| Compound | Space group | Theory | Computed energy band gap [eV] | measured |
|---|---|---|---|---|
| As2S3 | Pnma | HSE06+D3 | 1.77 | As2S3 (amorphous, glass): band gap = 2.5 eV |